First-principles data

When L12 NbRh3(311) surface (7.0 Å film) is calculated with r²SCAN+rVV10, the specific surface energy is 3.3 J m-2.
We ran HSE06 on TaVW4(110) surface (P4/mmm, #123) (8.9 Å film) (remark: doubtful: it includes the strain energy of another functional's geometry) and found that its specific surface energy is 3.4 J m-2.
We ran MACE-MPA-0 (machine-learned potential) on W2Co3Ni3(10-10) surface (R32, #155) (3.9 Å film) and found that its specific surface energy is 2.5 J m-2.
We ran LDA on the (10-11) surface of U2N3 (P-3m1) (8.3 Å film) (remark: doubtful: it includes the strain energy of another functional's geometry) and found that its specific surface energy is 1.6 J m-2.
We ran optB88-vdW on CdHgS2(110) surface (I-42d, #122) (6.2 Å film) (remark: doubtful: it includes the strain energy of another functional's geometry) and found that its specific surface energy is 0.5 J m-2.
When Y3Ni2AuIn3(10-10) surface (P-62m, #189) (19.5 Å film) is calculated with PET-OMat-S (machine-learned potential), the specific surface energy is 1.2 J m-2.
We ran PET-MAD-S 1.6 (machine-learned potential) on ScAgGa(11-20) surface (P63/mmc, #194) (6.7 Å film) and found that its specific surface energy is 1.5 J m-2.
We ran r2SCAN on the (110) surface of Cd2OTe (I-42d) (6.1 Å film) and found that its specific surface energy is 0.4 J m-2.
We ran HSE06 on the (11-20) surface of BaPdZn2 (R3m) (6.6 Å film) (remark: doubtful: it includes the strain energy of another functional's geometry) and found that its specific surface energy is 0.7 J m-2.
We ran HSE06 on ScZr2Rh4Zn(11-20) surface (R-3m, #166) (4.5 Å film) (remark: doubtful: it includes the strain energy of another functional's geometry) and found that its specific surface energy is 1.7 J m-2.
When Ir2ZnAl(110) surface (Fm-3m, #225) (12.7 Å film) is calculated with WC (remark: doubtful: it includes the strain energy of another functional's geometry), the specific surface energy is 2.3 J m-2.
We ran r²SCAN+rVV10 on CaLaNi4Ge2(11-20) surface (P-6m2, #187) (6.1 Å film) (remark: doubtful: it includes the strain energy of another functional's geometry) and found that its specific surface energy is 1.6 J m-2.